First-principles data

Task: estimate the DFT (r2SCAN) result for U3ReO12 [Im-3m] (+2.25% biaxial strain in the (110) plane, other dimensions held).
Answer: net magnetic moment 0.06 μB/atom

Task: estimate the DFT-PBEsol result for Ta2VFe3 [R-3m] (+1.5% (0001) biaxial strain).
Answer: net magnetic moment 0.33 μB/atom

Q: What does v2-sregTM give for Fe2OTeCl2 [Pmmn] (at p = 1 GPa)?
A: The net magnetic moment is 1.22 μB/atom.

Task: estimate the hybrid DFT (HSE06) result for CoPtPd2 [I-4m2] (on the lattice of CoPtNi2).
Answer: net magnetic moment 0.73 μB/atom

Q: What does HSE06+D3(BJ) give for PtNO2F6 [Cmmm]?
A: The net magnetic moment is 0.10 μB/atom.

Task: estimate the r²SCAN+rVV10 result for CuMn2InS4 [I-42m].
Answer: net magnetic moment 0.00 μB/atom

Q: What does hybrid DFT (HSE06) give for Ba3FeTa2O9 [P-3m1] (+1.5% (0001) biaxial strain)?
A: The net magnetic moment is 0.27 μB/atom.

Task: estimate the PBEsol+SOC result for TiAg [Pm-3m].
Answer: net magnetic moment 0.49 μB/atom

Q: What does DFT-PBEsol give for Hf2FeIr3 [Cmmm] (uniaxially strained by +0.75% along [001])?
A: The net magnetic moment is 0.33 μB/atom.

Task: estimate the DFT-PBEsol result for Lu3IrCo2 [P-3m1] (using the Sc3IrCo2 cell parameters).
Answer: net magnetic moment 0.05 μB/atom

Task: estimate the PBEsol+SOC result for La2Ni3MnGa4 [P-4m2].
Answer: net magnetic moment 0.27 μB/atom

Task: estimate the DFT (r2SCAN) result for FeAg3F7 [Cmmm] (+5.4% [100]/[001] shear strain).
Answer: net magnetic moment 0.36 μB/atom